transition-state theory on rev-vdW-DF2//r2SCAN+rVV10 predicts that the reaction Cl* + H* → HCl(g) (recombinative desorption; both atoms leave one Si atom) with both atoms from the first of two neighbouring top atoms that aren't dimerised (SiH-Cl and SiH-H) on otherwise H-saturated Si(001)-2×1 with in-plane strain ε∥ = −3.0% (surface supercell of 2.22 nm²) (remark: r2SCAN+rVV10 missed its lab check on barriers) has a log10 of the rate constant in s⁻¹ at 400 °C of -2.9, a log10 of the rate constant in s⁻¹ at 600 °C of 1.0, a log10 of the rate constant in s⁻¹ at 800 °C of 3.4 and a log10 of the rate constant in s⁻¹ at 1000 °C of 5.1.
transition-state theory on HSE06-D3(BJ)//r2SCAN+rVV10 predicts that the etch step (*Ge)2(*SiH)GeH + H2O(g) + H2O(g) → (*Ge)2(*SiH)Ge(OH) + H2(g) + H2O(g) (H2O replacing H, with a second H2O as the proton's relay) on Si0.5Ge0.5(100)-(2×1), with one H on each dimer atom (1.22 nm² cell) (remark: r2SCAN+rVV10 missed its lab check on barriers; one random arrangement of the alloy) has a log10 k_ads→TS (s⁻¹) at 25 °C, adsorbed state as reactant of -17.3, a log10 k_ads→TS (s⁻¹) at 250 °C, adsorbed state as reactant of -5.5 and a log10 k_ads→TS (s⁻¹) at 600 °C, adsorbed state as reactant of 0.7.
transition-state theory on r2SCAN+rVV10 gives the reaction O-Ru(EtCp)* + N2H4 → O-Ru(NHNH2)* + EtCpH (co-reactant's ligand exchange; following O-H* + Ru(EtCp)(dmpd) → O-Ru(EtCp)* + Hdmpd; the grafted Ru is bonded to one O and one OH of the surface; dmpd = 2,4-dimethylpentadienyl) on OH-terminated α-cristobalite SiO2(101), 4.9 single SiOH/nm² (surface supercell of 1.63 nm²) (remark: this method missed its lab check on barriers; a spin crossing wasn't calculated; the products lie above the transition state; the reference surface relaxed to a lower form) a log10 k_ads→TS (k in s⁻¹) at 100 °C of -8.3, a log10 k_ads→TS (k in s⁻¹) at 200 °C of -4.0, a log10 k_ads→TS (k in s⁻¹) at 300 °C of -1.2 and a log10 k_ads→TS (k in s⁻¹) at 400 °C of 0.8.